1. RhSn (P6_3/mmc): LDA (remark: without LO-TO splitting) top zone-centre optical mode 215 1/cm
2. Nb3W (Pm-3n): HISS DOS within ~0.4 eV of E_F 0.898 states/eV per atom, highest Gamma-point phonon wavenumber of the calculated cell 240.8 1/cm, mixing energy relative to W and Nb in the Pm-3n structure -1.538 meV per atom
3. HfTi3C4 (Cmmm): r2SCAN calculated E_gap 0.0 eV
4. Sr5Se4Te (Immm): TASK calculated direct gap E_g,dir 3.607 eV
5. CsNaCaH4 (I4mm): PBEsol (remark: without LO-TO splitting) top zone-centre optical mode 1218 1/cm
6. NbZn6Sn (P4/mmm): r2SCAN mass density 7.714 g/cc, average distance from each atom to its closest neighbor 2.772 Å, unit-cell parameter a 3.920 Å, c-axis length 8.458 Å, mean distance between the zinc site and the 12 closest atoms 2.847 Å
7. Li2TiCl6 (R-3): r2SCAN+D3(BJ)-ATM ΔE_f -2.0 eV atom⁻¹
8. CaPb2Br6 (R-3m): LDA ΔE_f -1.6 eV atom⁻¹
9. S (Cmme): r2SCAN+D3(BJ) lowest optical-branch frequency at the BZ center (negative for an imaginary mode) 65.66 1/cm
10. MoCu2 (Fd-3m), on the lattice of MoNi2: PBEsol calculated E_gap 0.0 eV
11. Pb5Sn3 (R3m): N12 ΔE_f 0.3 eV atom⁻¹
12. IrAu3 (I4/mmm): PBEsol intrinsic resistivity at 300 K 15 micro-ohm cm
13. stannite Cu2CdGeS4: LDA electron effective mass m* 0.10 m₀
14. 3R graphite (C), -2.4% biaxial strain in the (0001) plane: GFN1-xTB (tight binding) strain energy per atom 49.62 meV per atom, average in-plane stress (tensile positive) -40.85 GPa
15. LiTaOsGe (F-43m): Hartree-Fock calculated E_gap 6.4 eV
16. α-Sb2Te3, -0.8% uniaxial strain along [1-100]: rVV10 lowest optical-branch frequency at the BZ center (negative for an imaginary mode) 45.52 1/cm
17. Ta3Rh5 (Cmmm), -0.8% biaxial strain in the (001) plane: MACE-MPA-0 (machine-learned potential) strain energy per atom 1.718 meV per atom, average in-plane stress (tensile positive) -2.257 GPa
18. TiNH (F-43m): SCAN calculated direct gap E_g,dir 0.844 eV
19. HfTiSe2Te2 (Pm), +1.5% biaxial strain in the (100) plane: HSE06+D3(BJ) atomic volume 25 Å^3/atom
20. Au2ZnGeTe4 (I-4): B3PW91 atomic volume 30 Å^3/atom
21. Ti5VAl2C4 (P-3m1): HSE06 atomic volume 12 Å^3/atom
22. Al4NSb3 (I-42m): r2SCAN+D3(BJ) calculated E_gap 0.4 eV
23. beta-Sn3N4 (P63/m): r2SCAN lowest optical-branch frequency at the BZ center (negative for an imaginary mode) 61.88 1/cm, mean κ_lat (T = 300 K) 8.913 W/(m·K), in-plane (⊥ c) lattice thermal conductivity at room temperature 5.215 W/(m·K), phonon thermal conductivity along the c-axis at room temperature 16.31 W/(m·K), mean κ_lat of the monoisotopic crystal at room temperature 9.102 W/(m·K)
24. SrZnO2 (Pnma): rigid-ion Morse (force field) (remark: without LO-TO splitting) top zone-centre optical mode 749 1/cm
25. SrAuSi (Pmma): optPBE-vdW (remark: doubtful: it includes the strain energy of another functional's geometry) ΔE_f -0.6 eV atom⁻¹
26. Al2NP (R3m): r2SCAN+D3(BJ) calculated E_gap 0.0 eV
27. LiNa2BiCl6 (R3): HLE16 (remark: doubtful) electron effective mass m* 2.94 m₀
28. MgAuP (P4/nmm): HSE06 (remark: doubtful: it includes the strain energy of another functional's geometry) ΔE_f -0.3 eV atom⁻¹
29. YPd (Cmcm): SCAN+rVV10 ΔE_f -1.0 eV atom⁻¹ [experimental value: YPd (phase not stated): formation enthalpy -0.984 eV/atom (298 K, high temperature calorimetry)]
30. fluorite-type PtSn2, +1.2% biaxial strain in the (110) plane: r2SCAN (remark: without LO-TO splitting) top zone-centre optical mode 143 1/cm
31. HP3-SiS2, +1% uniaxial strain along [100], other dimensions held: GLLB-SC calculated direct gap E_g,dir 5.486 eV
32. KNaCu2Se2 (P-3m1): PET-OMat-S (machine-learned potential) lowest optical-branch frequency at the BZ center (negative for an imaginary mode) 45.43 1/cm